r2SCAN meta-GGA gives orthorhombic CaGeO<sub>3</sub> perovskite (+0.5% uniaxial strain along [001]) a minimum optical phonon frequency ω<sub>min</sub> at the Γ point (imaginary modes negative) of 148.7 cm⁻¹, an average electronic part of the relative permittivity of 4.083 and a mean long-wavelength refractive index of 2.021.

r2SCAN meta-GGA predicts that RbScO<sub>2</sub> [P6<sub>3</sub>/mmc] (+1% uniaxial strain along [1-100]) has a minimum optical phonon frequency ω<sub>min</sub> at the Γ point (imaginary modes negative) of 69.58 cm⁻¹, an average electronic part of the relative permittivity of 3.764 and a mean long-wavelength refractive index of 1.940.

GGA-PBEsol gives Mg<sub>2</sub>Sc<sub>2</sub>Ni [I4/mmm] (-1% biaxial strain in the (001) plane) a minimum optical phonon frequency ω<sub>min</sub> at the Γ point (imaginary modes negative) of 118.4 cm⁻¹.

r2SCAN meta-GGA predicts that In<sub>4</sub>Sb<sub>3</sub>Bi [P-43m] has a minimum optical phonon frequency ω<sub>min</sub> at the Γ point (imaginary modes negative) of 33.70 cm⁻¹.

HSE06 hybrid DFT predicts that LaCu<sub>2</sub>Zn<sub>2</sub> [I4/mmm] (+1% biaxial strain in the (110) plane) has a minimum optical phonon frequency ω<sub>min</sub> at the Γ point (imaginary modes negative) of 93.87 cm⁻¹.

GGA-PBEsol gives Ti<sub>3</sub>As<sub>4</sub> [I-43d] a minimum optical phonon frequency ω<sub>min</sub> at the Γ point (imaginary modes negative) of 88.74 cm⁻¹.

Tersoff (force field) gives ordered Ge<sub>0.75</sub>Si<sub>0.25</sub> [Pmma] (-3% biaxial strain in the (010) plane) a minimum optical phonon frequency ω<sub>min</sub> at the Γ point (imaginary modes negative) of 101.0 cm⁻¹.

GGA-PBEsol gives cubic antiperovskite Mg<sub>3</sub>NSb (at 15 GPa) a minimum optical phonon frequency ω<sub>min</sub> at the Γ point (imaginary modes negative) of 192.9 cm⁻¹ and a birefringence n<sub>∥</sub> − n<sub>⊥</sub> relative to the optic axis of 0.000.

SevenNet-0 (machine-learned potential) predicts that ordered In<sub>0.5</sub>Al<sub>0.5</sub>P<sub>0.25</sub>As<sub>0.75</sub> [R3m] has a minimum optical phonon frequency ω<sub>min</sub> at the Γ point (imaginary modes negative) of 45.36 cm⁻¹.

r2SCAN meta-GGA predicts that YNi2Si2 [I4/mmm] has a minimum optical phonon frequency ω<sub>min</sub> at the Γ point (imaginary modes negative) of 142.9 cm⁻¹.

PET-MAD-S 1.6 (machine-learned potential) gives CuYTe<sub>2</sub> [I-42d] a minimum optical phonon frequency ω<sub>min</sub> at the Γ point (imaginary modes negative) of 37.39 cm⁻¹.

PET-OMat-S (machine-learned potential) gives Ti<sub>3</sub>ReAu<sub>2</sub> [P4/mmm] a minimum optical phonon frequency ω<sub>min</sub> at the Γ point (imaginary modes negative) of 57.75 cm⁻¹.